Crystal	Theory	Remark	Upper limit to log₁₀ k at 100 °C (high-pressure limit, k in cm³ molecule⁻¹ s⁻¹)	Upper limit to log₁₀ k at 200 °C (high-pressure limit, k in cm³ molecule⁻¹ s⁻¹)	Upper limit to log₁₀ k at 300 °C (high-pressure limit, k in cm³ molecule⁻¹ s⁻¹)	Upper limit to log₁₀ k at 400 °C (high-pressure limit, k in cm³ molecule⁻¹ s⁻¹)
the gas-phase protolysis ZnCl2 + CH3OH → Zn(CH3O)Cl + HCl	collision-limit rate theory on PBE0-D3(BJ)//ωB97X-D3(BJ)	the same calculation in ωB97M-V missed its lab check on rates; no saddle was found, and the real rate may be far lower	-22.7	-19.8	-17.9	-16.6
the gas-phase protolysis ScCl3 + H2O2 → Sc(OOH)Cl2 + HCl	collision-limit rate theory on ωB97M-V//ωB97X-D3(BJ)	this method missed its lab check on rates; no saddle was found, and the real rate may be far lower	-9.4	-9.3	-9.3	-9.3